Simulation summary

We ran r²SCAN+rVV10 on tetragonal (P42/nmc) ZrO2 with N on 3.12% of the anion sites and H on 3.12% of the anion sites (stress-free, Zr32O60N2H2 cell) and found that its mean bond length at Zr sites is 2.159 Å and its mean bond length at H sites is 2.155 Å.